First-principles data

Ag2Pd5Nb [I4/mmm, tetragonal], Pt atom occupying a Pd lattice site (Pt_Pd) (next to 4 Ag, 2 Nb and 6 Pd), 1 of 20 replaced by optB88-vdW (remark: doubtful: it includes the strain energy of another functional's geometry) -> ΔE_sub -0.18 eV
FeZr6Si2 [P31m, trigonal], neutral Zr vacancy (V_Zr) (14-fold site), 27-atom simulation cell by HSE06 hybrid DFT -> N(E) within ~0.4 eV of EF 0.732 states/eV per atom
LaAgSi [Cmcm] by HSE06 hybrid DFT -> atomic volume 23.6 Å^3/atom
TaLa2KO6 [R3, rhombohedral], Ba atom occupying a K lattice site (Ba_K), 1 of 4 replaced by DFT (PBEsol) -> net spin magnetization integrated over the cell 0.926 μB, maximum local spin moment 0.187 μB